Simulation summary

Calculations on the reaction MoO2I2* → MoO2I* + I* on Mo(110) with r2SCAN+rVV10//rev-vdW-DF2 (remark: the same calculation in rev-vdW-DF2 missed its lab check; it probably has a faster way to split) yield an activation barrier relative to the adsorbed reactant of 0.39 eV and an E_TS relative to the gas-phase reactant of -6.62 eV.

Calculations on the reaction SiH3Cl* → SiH2Cl* + H* on Si-terminated NiSi2(111) with optB88-vdW//rev-vdW-DF2 (remark: the same calculation in rev-vdW-DF2 missed its lab check) yield an activation barrier relative to the adsorbed reactant of 0.57 eV and an E_TS relative to the gas-phase reactant of 0.21 eV.